Calculated properties

## amorphous InZnO_x (In/Zn = 1/2), Zn atom (neighbours O at 1.99, 2.00, 2.04, 2.10 and 2.29 Å; nearest metal Zn at 2.57 Å), defect-free, quenched sample 6
r²SCAN results
remark: not checked against measurements; a learned potential made the glass
initial-state Zn 1s binding-energy shift (relative to its element's mean in the defect-free film): -0.04 eV

## hafnium oxide (Pca2$_{1}$), N$_{O}$–Ta$_{Hf}$ complex, charge +1, spin 1/2, on the O site with 3 Hf at a mean 2.10 Å, about C1 symmetry, nucleus: Hf with 6 O at 2.03 to 2.24 Å and 1 N at 2.25 Å, 2.25 Å from the atom with the most spin
r2SCAN on HSE06 geometries results
remark: the electron may be partly the host's own
net spin on the atom (in its Voronoi cell): -0.007 electrons

## hafnium silicate (I4$_{1}$/amd), Co$_{Hf}$ center, charge 0, spin 5/2, about Cs symmetry, nucleus: O with 1 Si at 1.63 Å, 1 Co at 2.08 Å and 1 Hf at 2.25 Å, 2.08 Å from the atom with the most spin, mean of 2 alike
HSE06 results
net p spin on the atom (in its PAW sphere): 0.087 electrons

## reaction Al(CH3CH(CH2)CH3)3Cl* + ZrCp2Cl* → Zr(CH3CH(CH2)CH3)Cp2Cl* + Al(CH3CH(CH2)CH3)2Cl* on Al-terminated D023-ZrAl3(110)
r2SCAN+rVV10//rev-vdW-DF2 results
remark: the same calculation in rev-vdW-DF2 missed its lab check; a much lower path may exist; only an estimate, as no saddle converged
activation barrier from the separately adsorbed reactants: 1.75 eV

## amorphous In-Ga-Zn oxide (In:Ga:Zn = 2:1:2), O atom (bonded to 2 In, 1 Ga and 1 Zn; 2.67 Å from the defect) at an O vacancy (charge +2; the missing O was bonded to 2 In and 1 Zn; nearest metals In at 2.3 Å, Zn at 2.6 Å, Zn at 2.8 Å, In at 2.9 Å and Zn at 3.2 Å)
r²SCAN results
remark: such values missed their lab check; a learned potential made the glass
quadrupole coupling C_Q of ¹⁷O: -1.79 MHz
field-gradient asymmetry η: 0.68

## diffusion of the N vacancy along the Σ5 (310)[001] symmetric tilt grain boundary in rock-salt TiN
PBEsol results
remark: not checked against measurements
migration barrier (along [001]): 2.55 eV
migration barrier (along [1-30]): 2.41 eV
migration barrier in the easiest direction minus the bulk's: -1.30 eV
migration barrier in the easiest direction minus the bulk's, plus the segregation energy: -1.67 eV

## CH$_{3}$N(CH$_{3}$)CH$_{2}$CH$_{2}$NCH$_{2}$* on Al-terminated NiAl(100)
r2SCAN+rVV10//rev-vdW-DF2 results
remark: the same calculation in rev-vdW-DF2 missed its lab check on binding energies
harmonic free energy of adsorption at 10 Pa (200 °C): -2.08 eV
harmonic free energy of adsorption at 10 Pa (300 °C): -1.75 eV
harmonic free energy of adsorption at 10 Pa (400 °C): -1.42 eV

## elementary step MoO$_{2}$Cl* → MoO$_{2}$* + Cl* on the Si termination of Mo$_{3}$Si(110) at 8.9 nm⁻² O precoverage, 1.35 nm² cell
rev-vdW-DF2 results
remark: this method missed its lab check on clean surfaces' barriers; the surface itself rearranges; the layer rearranges into a higher form than its reference, and a lower one may exist; the layer has a lower arrangement that the search missed
activation barrier from the adsorbed reactant: 0.96 eV

## the reaction Al(C2H5)2(hfac)* → Al(C2H5)2* + hfac* on Al/Cu-terminated θ-CuAl2(101), hfac: hexafluoroacetylacetonate
rev-vdW-DF2 results
remark: this method missed its lab check; the path may rise further; only an estimate, as no saddle converged
activation barrier from the adsorbed reactant: 0.93 eV
energy of the transition state relative to the gas-phase reactant: -0.90 eV

## adsorbed Si$_{2}$H$_{6}$ reacting with adsorbed F to give adsorbed SiH$_{3}$SiH$_{2}$ plus adsorbed HF on the Si-terminated (10$\bar{1}$2) surface of TaSi$_{2}$ precovered with 15.7 F per nm², 1.53 nm² cell
RPBE//rev-vdW-DF2 results
remark: the surface itself rearranges; the layer rearranges into a lower form than its reference; it may split as it lands; the layer rearranges into a higher form than its reference, and a lower one may exist; the layer has a lower arrangement that the search missed; the search may have missed a lower arrangement of the layer; may include a further rebuilding of the surface
activation barrier from the separately adsorbed reactants: 3.16 eV

## hydroxylated monoclinic ZrO2(001), with 7.5 bridging OH per nm², band of the O-H stretch of OH bonded to two Zr (one mode per cell) at the reacting site before the step O-H* + SiMe3(NMe2) → O-SiMe3* + HNMe2, 1.1 nm² cell
rev-vdW-DF2 results
remark: such values missed their lab check in r2SCAN+rVV10
harmonic wavenumber: 3687 cm-1

## MoP (P-6m2), Cr migration by the vacancy mechanism, on Mo's site, paired with a vacancy of Mo
RPBE on r2SCAN geometries results
remark: not checked against measurements
solute-vacancy binding energy (positive if they attract): 0.02 eV